CaNiAgGe [P4/nmm, No. 129], Si dopant on a Ge site (Si$_{Ge}$), 1/8 substitution / r2SCAN meta-GGA / ΔE$_{sub}$: -0.14 eV
AlBNP [R3m, No. 160], Cd dopant on an Al site (Cd$_{Al}$), 1/13 substitution / DFT-LDA (remark: doubtful: it includes the strain energy of another functional's geometry) / ΔE$_{sub}$: 3.02 eV
α-cristobalite GeO$_2$ [P4$_1$2$_1$2, No. 92], Fe dopant on a Ge site (Fe$_{Ge}$), 1/8 substitution / r2SCAN+rVV10 / ΔE$_{sub}$: 2.40 eV
thortveitite-type Lu$_2$Si$_2$O$_7$, Ir dopant on a Lu site (Ir$_{Lu}$), 1/6 substitution / r2SCAN+rVV10 / ΔE$_{sub}$: 9.88 eV
Ta$_2$Zn$_3$Al$_3$ [Pmmm, No. 47], Ga dopant on a Zn site (Ga$_{Zn}$) (next to 4 Al, 4 Ta and 4 Zn), 1/12 substitution / r2SCAN+D3(BJ) / ΔE$_{sub}$: 0.16 eV
D024 TiPt3 [P63/mmc], Ge substituting for Ti (site 2 of 2), 1 in 12 / DFT (PBEsol) / ΔE$_{sub}$: 2.43 eV
TaW$_3$S$_4$Se$_4$ [Cm, No. 8], Sb dopant on a Se site (Sb$_{Se}$) (site 4 of 4), 1/8 substitution / r2SCAN+D3(BJ) / ΔE$_{sub}$: 2.22 eV
corundum-type In$_2$S$_3$, Ti dopant on an In site (Ti$_{In}$), 1/16 substitution / GAM (remark: doubtful: it includes the strain energy of another functional's geometry) / ΔE$_{sub}$: -0.87 eV